Computed values

Ga2In5P6As (R3m, rhombohedral), cadmium at the gallium position (Cd_Ga) (next to 4 P), 1 out of 6; HSE06 hybrid DFT; computed largest energy gap near the Fermi level: 0.941 eV; computed E_gap (HOMO-LUMO): 0.000 eV
ScRbTe2(11-20) (P6_3/mmc, hexagonal), 4.3-Å-thick slab; HSE06 hybrid DFT; ionization energy: 5.30 eV
MAX-phase GaV2C(10-10), 5.0-Å-thick slab; HISS (remark: doubtful: it includes the strain energy of another functional's geometry); γ_surf: 2.97 J/m^2
PtSnS2Te2 (P3m1, trigonal), gallium at the tin position (Ga_Sn), 25% Ga substitution; r²SCAN+rVV10; density of states N(E) averaged over approximately EF ± 0.4 eV: 0.198 states/eV per atom
Rh2CoAl (Fm-3m), (110) surface, 4.2 Å film; rMS-RPBEl; density of states N(E) averaged over approximately EF ± 0.2 eV: 0.768 states/eV per atom; spin polarization near EF: -49.18 %; max. atomic spin moment ms: 2.167 μ_B
PtTa(110) (P4/nmm, tetragonal), 7.1-Å-thick slab; HSE12s (remark: doubtful); density of states N(E) averaged over approximately EF ± 0.2 eV: 0.579 states/eV per atom
CuAu-type IrNb, manganese at the niobium position (Mn_Nb), 1 out of 16; DFT-LDA; density of states N(E) averaged over approximately EF ± 0.4 eV: 0.762 states/eV per atom
NiFe3Co4 (P-6m2, hexagonal); MEAM (force field); atomic volume: 11.4 Å³ per atom
AgCaGe2, (010) slab, about 8 Å thick, orientation given in the ordered crystal's axes, with copper in place of the outermost silver; HSE06 hybrid DFT; density of states N(E) averaged over approximately EF ± 0.2 eV: 0.428 states/eV per atom
GaAl2PSb2 (Cm); DFT (PBEsol); atomic volume: 25.7 Å³ per atom
rutile magnesium fluoride(100), 13.9-Å-thick slab; DFT-LDA; γ_surf: 1.10 J/m^2
Sr2HfPt4Ge3 (C222), Ir substituting for Pt (site 1 of 3), 1 in 12; r²SCAN+rVV10 (remark: doubtful: it includes the strain energy of another functional's geometry); energy of substitution: 0.27 eV
TiZrHf2S8 (P3m1, trigonal), neutral sulfur vacancy (V_S) (site 6 of 8), supercell of 36 atoms; DFT-LDA (remark: doubtful: the moment doesn't fit the electron count, so bands are partly filled on this k-mesh); computed largest energy gap near the Fermi level: 0.464 eV; computed E_gap (HOMO-LUMO): 0.000 eV
D022 tantalum trialuminide (I4/mmm, tetragonal), zirconium at the tantalum position (Zr_Ta), 20% Zr substitution; DFT-LDA; density of states N(E) averaged over approximately EF ± 0.4 eV: 0.221 states/eV per atom
RbAlS2 (Ama2), (110) surface, 10.5 Å film; HSE12+SOC; electron affinity (EA): 2.40 eV
Al2GaN2P (Cm, monoclinic); revM06; computed VBM–CBM gap: 2.25 eV
Sn2Pd4La(001) (P4_2/mnm, tetragonal), 10.6-Å-thick slab; BEEF-vdW; electron work function: 4.23 eV
VNi2PO7 (Cm, monoclinic), neutral nickel vacancy (Vac_Ni), pure-element reservoirs, 33-atom supercell; r²SCAN+rVV10; formation enthalpy: 3.59 eV
CdBaOSe (P6_3mc, hexagonal), indium at the cadmium position (In_Cd), 1 out of 8; r2SCAN meta-GGA; a-axis length: 4.344 Å; c-axis lattice parameter: 12.58 Å; mean distance between the dopant and the closest atom: 2.062 Å; ΔV_atom/V_atom: 0.935 %
ScPd14Ag (P4/mmm), neutral Pd vacancy (site 4 of 5), 32-atom cell; DFT (PBEsol); density of states N(E) averaged over approximately EF ± 0.4 eV: 1.212 states/eV per atom
Al3RhSc2YSi2 (Amm2, orthorhombic), neutral rhodium vacancy (V_Rh), supercell of 36 atoms; HSE06 hybrid DFT; density of states N(E) averaged over approximately EF ± 0.4 eV: 0.303 states/eV per atom
Zr10Ga6N (P-31m), (10-11) surface, 8.7 Å film; DFT (PBEsol); γ_surf: 1.93 J/m^2
TlCuSe (P4/nmm), neutral Se-on-Tl antisite, 24-atom cell; DFT-LDA (remark: doubtful); net magnetic moment of the simulation cell (spin only): 0.007 μ_B; max. atomic spin moment ms: 0.001 μ_B
Sc2NO (C2/c), (001) surface, 4.4 Å film; HSE06 hybrid DFT (remark: doubtful: it includes the strain energy of another functional's geometry); γ_surf: 1.33 J/m^2